* Cs2SnCl6 in I4/mmm: r2SCAN cell length a 7.413 Å, lattice parameter c 10.48 Å, density ρ 3.444 g/cm3, average nearest-neighbor distance 2.733 Å, average distance between Cs and its 12 nearest neighbours 3.710 Å
* alpha-lithium antimonide: PBEsol conduction-band effective mass 0.28 m₀
* CsKTe3(110) surface in Cmc21, #36, film thickness 6.9 Å: PBE valence band maximum below the vacuum level 4.28 eV
* D019 MoCo3 in P63/mmc, (0001) surface, 6.1 Å film: MACE-MPA-0 (machine-learned potential) surface energy σ 2.53 J m-2